Simulation summary

- SnZr2O6 in C2: GGA-PBEsol volumetric mass density 3.095 g/cc, mean nearest-neighbor separation 1.943 angstrom, unit-cell edge length a 10.47 angstrom, b lattice parameter 6.122 angstrom, c 6.651 angstrom, ∠(a, c) of the conventional cell 91.59 deg